DFT results

the reaction RuO(OH)* → RuO* + OH* on Ru(10-15) / r²SCAN+rVV10//rev-vdW-DF2 (remark: this method puts whole depositions too far uphill) / reaction energy at infinite separation of the adsorbed species -0.47 eV
CH2CH* + O* -> C2H2* + OH* on Mo (110) / r²SCAN+rVV10//rev-vdW-DF2 (remark: not checked against measurements) / reaction energy at infinite separation of the adsorbed species -0.07 eV